Computed values

CsNbWO6 [Cc] by r²SCAN → maximum thickness-extensional electromechanical coupling k_t² 31.8 %, highest longitudinal piezoelectric charge constant 62.6 pC/N, piezoelectric coefficient e33 along the direction of its maximum 5.00 C m⁻², highest e31,f of a substrate-clamped film 5.57 C m⁻², maximum piezoelectric voltage constant g33 74.7 mV m/N, maximum energy harvesting figure of merit e31,f²/ε 51.4 GPa
SiO2 [Cc] by r²SCAN → maximum thickness-extensional electromechanical coupling k_t² 0.9 %, piezoelectric coefficient e33 along the direction of its maximum 0.13 C m⁻², highest e31,f of a substrate-clamped film 0.15 C m⁻², maximum energy harvesting figure of merit e31,f²/ε 0.7 GPa, largest squared coupling factor of the thickness-shear mode 1.6 %
MgZn2BeO4 [I-42m] by r²SCAN → maximum thickness-extensional electromechanical coupling k_t² 3.5 %, highest longitudinal piezoelectric charge constant 4.6 pC/N, piezoelectric coefficient e33 along the direction of its maximum 0.84 C m⁻², highest e31,f of a substrate-clamped film 0.88 C m⁻², maximum piezoelectric voltage constant g33 61.9 mV m/N, maximum energy harvesting figure of merit e31,f²/ε 11.0 GPa
ordered Ge0.5Si0.5O2 [I-4] by r²SCAN → maximum thickness-extensional electromechanical coupling k_t² 1.3 %, highest longitudinal piezoelectric charge constant 3.8 pC/N, piezoelectric coefficient e33 along the direction of its maximum 0.18 C m⁻², highest e31,f of a substrate-clamped film 0.34 C m⁻², maximum piezoelectric voltage constant g33 96.8 mV m/N, maximum energy harvesting figure of merit e31,f²/ε 2.7 GPa
LiBO2 [I-42d] by r²SCAN → maximum thickness-extensional electromechanical coupling k_t² 1.0 %, highest longitudinal piezoelectric charge constant 2.3 pC/N, piezoelectric coefficient e33 along the direction of its maximum 0.52 C m⁻², highest e31,f of a substrate-clamped film 1.22 C m⁻², maximum piezoelectric voltage constant g33 32.9 mV m/N, maximum energy harvesting figure of merit e31,f²/ε 17.1 GPa
NaFe3(SO4)2(OH)6 [C2] by PBEsol+U → maximum thickness-extensional electromechanical coupling k_t² 0.4 %, highest longitudinal piezoelectric charge constant 2.7 pC/N, piezoelectric coefficient e33 along the direction of its maximum 0.23 C m⁻², highest e31,f of a substrate-clamped film 0.25 C m⁻², maximum piezoelectric voltage constant g33 25.9 mV m/N, maximum energy harvesting figure of merit e31,f²/ε 0.5 GPa
CaMg5Ta2O2N6 [P1] by r²SCAN → maximum thickness-extensional electromechanical coupling k_t² 22.8 %, highest longitudinal piezoelectric charge constant 31.0 pC/N, piezoelectric coefficient e33 along the direction of its maximum 5.48 C m⁻², highest e31,f of a substrate-clamped film 6.03 C m⁻², maximum piezoelectric voltage constant g33 93.2 mV m/N, maximum energy harvesting figure of merit e31,f²/ε 35.6 GPa
KNa2PO4 [Pna21] by r²SCAN → maximum thickness-extensional electromechanical coupling k_t² 2.4 %, highest longitudinal piezoelectric charge constant 15.7 pC/N, piezoelectric coefficient e33 along the direction of its maximum 0.31 C m⁻², highest e31,f of a substrate-clamped film 0.59 C m⁻², maximum piezoelectric voltage constant g33 221.0 mV m/N, maximum energy harvesting figure of merit e31,f²/ε 5.2 GPa
Be2Ga2O5 [Ima2] by r²SCAN → maximum thickness-extensional electromechanical coupling k_t² 6.7 %, highest longitudinal piezoelectric charge constant 16.7 pC/N, piezoelectric coefficient e33 along the direction of its maximum 1.61 C m⁻², highest e31,f of a substrate-clamped film 2.22 C m⁻², maximum piezoelectric voltage constant g33 101.8 mV m/N, maximum energy harvesting figure of merit e31,f²/ε 38.2 GPa
rhombohedral BiFeO3 [R3c] by r²SCAN+U+rVV10, with HSE06's ε∞ → maximum thickness-extensional electromechanical coupling k_t² 28.4 %, maximum piezoelectric voltage constant g33 92.4 mV m/N, maximum energy harvesting figure of merit e31,f²/ε 37.3 GPa, largest squared coupling factor of the thickness-shear mode 43.3 %
LiMgGeSi2N5 [P21] by r²SCAN → maximum thickness-extensional electromechanical coupling k_t² 5.3 %, highest longitudinal piezoelectric charge constant 4.7 pC/N, piezoelectric coefficient e33 along the direction of its maximum 1.23 C m⁻², highest e31,f of a substrate-clamped film 0.76 C m⁻², maximum piezoelectric voltage constant g33 52.0 mV m/N, maximum energy harvesting figure of merit e31,f²/ε 6.6 GPa
Ba3Zn7O10 [Pmmm] by a symmetry test for piezoelectricity → maximum thickness-extensional electromechanical coupling k_t² 0.0 %, highest longitudinal piezoelectric charge constant 0.0 pC/N, magnitude of d33 along [001] 0.0 pC/N, piezoelectric coefficient e33 along the direction of its maximum 0.00 C m⁻², highest e31,f of a substrate-clamped film 0.00 C m⁻², maximum piezoelectric voltage constant g33 0.0 mV m/N